Computed values

- single Br atom on free-standing nanoporous graphene (one hexagon of six C atoms removed, 6 pore-edge atoms substituted by N): RPBE-D3(0) on r2SCAN+rVV10 geometries (remark: r2SCAN+rVV10 missed the one such barrier measured; may not be converged; partly strain, at r2SCAN+rVV10's lattice constant) transition-state energy for permeation relative to the free atom 0.25 eV, energy relative to ½ Br2 (at the transition state for passing through) 1.36 eV
- a-Al2O3 with a surface OH coverage of 7.2 per nm², inhibitor layer of iodoethane (bound by EtI + H* → C2H5* + HI), 1.11 nm² of surface per supercell: optB88-vdW//r2SCAN+rVV10 (remark: r2SCAN+rVV10 missed its lab check on layers' densities and losses; one patch of a glass that a learned potential made; the full layer is unfavourable at 200 °C and 100 Pa; the slab has a lower form) coverage-dependent reaction energy per added molecule (3.6 to 4.5 molecules per nm²) 0.46 eV, coverage-dependent reaction energy per added molecule (4.5 to 5.4 molecules per nm²) 0.81 eV
- the reaction HCOOH* → HCOO* + H* on Rh(111) precovered with 6.0 CO per nm², 1.01 nm² cell: RPBE//rev-vdW-DF2 (remark: not checked against measurements) reaction energy with each species adsorbed separately -0.12 eV
- a 4-layer stack of WSe2 in AbA BaB AcA CaC stacking, sites lettered from the bottom, anions in capitals: optB86b-vdW (remark: not checked against measurements) valence band maximum with respect to the top-surface vacuum level -5.091 eV, conduction band edge with respect to the vacuum level above the slab -3.991 eV
- zincblende GeSi (space group F-43m), Si-site Mg (Mg_Si), ordered approximant, net defect charge -2 e, 1×10²⁶ defects/m³, e-ph scattering omitted: r2SCAN + T-matrix and Boltzmann transport (remark: this method missed its lab check on dopants that give free carriers; the change in the bonds probably reaches beyond the atoms calculated; the real, disordered material conducts heat much less well) κ_L (300 K, defect mass perturbation only) 127 W m-1 K-1, lattice thermal conductivity κ_L at 300 K including only the force-constant perturbation of the defect 49.3 W m-1 K-1
- non-crystalline Si3N4 with 4.3 surface NH2 and 4.3 surface NH per square nanometer, reaction NH2* + triazole → C2H2N3* + NH3 (triazole = 1,2,4-triazole), 1.16 nm² surface unit cell, gas-phase pressure of 10 Pa: transition-state theory on r2SCAN+rVV10 (remark: this method missed its lab check on sticking probabilities; a lower path may exist; its edge-sharing tetrahedra may be unusually reactive; one patch of a glass that a learned potential made; the slab has a lower form) Arrhenius activation energy for reaction from the adsorbed state (250 °C) 1.42 eV, log₁₀ of the Arrhenius prefactor for the surface reaction starting from the adsorbed state, in s⁻¹, at 250 °C 12.4, decadic logarithm of the rate coefficient in s⁻¹ for reaction out of the adsorbed state at 250 °C -1.3, base-10 logarithm of the reverse rate coefficient in s⁻¹ at 250 °C 0.4, lg of the reactive collision probability at the surface at 250 °C -9.0
- diamond cubic Si (space group Fd-3m), Ga on Si's site next to interstitial C, charge -1, atom: Si with 1 C at 1.81 Å, 3 Si at 2.33 to 2.47 Å and 1 Ga at 2.60 Å, 1.8 Å from the defect: PBEsol ΔSCF on r2SCAN geometries (remark: such values missed their lab check; one k-point can split like atoms by about 0.3 eV; the frozen core may make Si's shifts 10 to 20% too large) Si 2p core-level shift relative to the perfect crystal -0.18 eV
- single-atom N adsorbate on the mixed Al+Co termination of CoAl(110): optB88-vdW//rev-vdW-DF2 (remark: the same calculation in rev-vdW-DF2 missed its lab check) reaction energy of formation from gaseous NH3 and gaseous H2 0.01 eV
- polar orthorhombic (Pca21) Hf0.5Zr0.5O2 with Ca on 3.12% of the cation sites and compensating vacancies on 1.56% of the O sites, (001) film, in-plane biaxial strain +1%, a single quasi-random Zr16Hf15CaO63 configuration: r2SCAN+rVV10 mean BEC of Ca 2.53 e, mean BEC of Hf 5.22 e, mean BEC of Zr 5.30 e, mean BEC of O -2.63 e
- zinc blende AlN with Zn on 18.8% of the cation sites and compensating vacancies on 6.25% of the N sites, stress-free, one quasi-random Al39Zn9N45 cell: LDA (remark: not checked against measurements) cell parameter a 4.402 angstrom
- intermetallic RhAl (space group Pm-3m), C interstitial migration, at the highest-energy saddle point for 3D diffusion, C coordinated by 4 Al and 2 Rh: r2SCAN (remark: rough, from a coarse k-mesh) relaxation volume 12.1 Å3
- elementary step CHC* + O* → C2* + OH* on Ru(10-11): harmonic transition-state theory on RPBE//rev-vdW-DF2 log10(k_f/s⁻¹) at 200 °C, per site at unit coverages -3.3, log10(k_f/s⁻¹) at 300 °C, per site at unit coverages -0.5, log10(k_f/s⁻¹) at 400 °C, per site at unit coverages 1.5, 300 °C reverse rate constant per site at unit coverages, log10(k/s⁻¹) 8.8